DFT results

According to TASK, a V_O–NH complex near the a-HfO<sub>2</sub>/monolayer WS<sub>2</sub> interface (1.1 Å into the a-HfO<sub>2</sub> from interface 1) (remark: one site in one model; a metastable level in HSE06; the glass itself may hold the carrier; the same calculation in HSE06 missed its lab check) has a thermodynamic charge transition level ε(+1/0) relative to the valence band maximum of monolayer WS<sub>2</sub> of 0.30 eV.